DFT results

* monoclinic HfO2, Cu_i defect, charge 0, spin 1/2, about C1 symmetry, nucleus: Cu with 4 O at 1.95 to 2.37 Å and 4 Hf at 2.57 to 2.74 Å, part of the defect and with the most spin: DD-PBE0 on HSE06 geometries (remark: this charge is never the stable one) Voronoi spin population of the atom 0.262 electrons